| Formula | Symmetry | Case | Theory | Remark | Atomic volume [Å^3/atom] |
|---|---|---|---|---|---|
| Sr2Rh2GeSi | P4mm | -2% biaxial strain in the (001) plane | DFT-LDA | doubtful: it relaxed to a cell whose proportions differ from the given one's by over 8% | 22.3 |